First-principles data

According to r²SCAN, MnPd2F6 (P42/mnm, #136) (remark: the magnetic order is undecided) has a magnetic moment of 0.1 μB per atom.
At the r2SCAN+rVV10 level, ReNBr3 (P-1, #2) shows a magnetic moment of 0.0 μB per atom.
According to r2SCAN+U, Rb2NiFeO4 (C2, #5) has a magnetic moment of 0.0 μB per atom.
At the r2SCAN+rVV10 level, Ac2CuTcO6 (P21/c, #14) shows a magnetic moment of 0.0 μB per atom.
According to r²SCAN, AgF2 (Cmmm, #65) has a magnetic moment of 0.0 μB per atom.
According to PBE, Ta5C4 (P-3m1, #164) has a magnetic moment of 0.0 μB per atom.
According to r²SCAN, LaBiO3 (Pnma) has a magnetic moment of 0.0 μB per atom.
At the r²SCAN level, Cs2AuAlAs2 (P42/m, #84) shows a magnetic moment of 0.0 μB per atom.
At the r2SCAN+U level, NiSeO3·H2O (Ama2, #40) shows a magnetic moment of 0.0 μB per atom.
At the PBE level, Sc3Pt3AlSi2 (P-62m, #189) shows a magnetic moment of 0.0 μB per atom.
At the r²SCAN level, Sc2(SO3)(SO4)2 (Cc) shows a magnetic moment of 0.0 μB per atom.
According to r²SCAN, Cs2MgH4 (I4/mmm, #139) has a magnetic moment of 0.0 μB per atom.
At the r2SCAN+rVV10 level, CuCl (Pnnm) shows a magnetic moment of 0.0 μB per atom.
At the r²SCAN level, Zr2CoH5 (I4/m, #87) shows a magnetic moment of 0.2 μB per atom.
At the r2SCAN+rVV10 level, RbMgSb (P-6m2) shows a magnetic moment of 0.0 μB per atom.
At the r2SCAN+U+rVV10 level, TiCl3 (Fddd) shows a magnetic moment of 0.0 μB per atom.
According to PBE, RbMgP (P4/nmm, #129) has a magnetic moment of 0.0 μB per atom.
At the PBE level, BaNi2(AsO4)2 (R-3) shows a magnetic moment of 0.0 μB per atom.
At the r²SCAN level, FeThO3F2 (C2/c, #15) shows a magnetic moment of 0.0 μB per atom.
According to PBE, VMnFe2 (Fm-3m, #225) has a magnetic moment of 1.1 μB per atom.
At the r2SCAN+rVV10 level, Tl4OBr2 (I4/mmm, #139) shows a magnetic moment of 0.0 μB per atom.
At the r2SCAN+rVV10 level, Na2Te2 (P63/mmc) shows a magnetic moment of 0.0 μB per atom.
According to HSE06+D3, FeSc2CrN4 (Fmmm) has a magnetic moment of 0.0 μB per atom.
According to r²SCAN, Sr3BN3 (P4/mmm, #123) has a magnetic moment of 0.0 μB per atom.
According to r2SCAN+U, Ca2CoO4 (P21/c, #14) has a magnetic moment of 0.0 μB per atom.
At the HSE06 level, Ba2Ge (Pnma, #62) shows a magnetic moment of 0.0 μB per atom.
At the r²SCAN level, Li8CrO6 (P63cm, #185) (remark: the magnetic order is undecided) shows a magnetic moment of 0.0 μB per atom.
At the r²SCAN level, Ca2MnO3Cl (P4/nmm, #129) shows a magnetic moment of 0.0 μB per atom.
According to r2SCAN+rVV10, CuZrNb2Se6 (P63/mcm, #193) (remark: the magnetic order is undecided) has a magnetic moment of 0.2 μB per atom.
At the r²SCAN level, Ca3Ni5Ga (C2/c, #15) shows a magnetic moment of 0.0 μB per atom.
According to r²SCAN, Eu3(PO4)2 (R-3m, #166) has a magnetic moment of 1.6 μB per atom.
According to r²SCAN, SrGe(PO4)2 (C2/m, #12) has a magnetic moment of 0.0 μB per atom.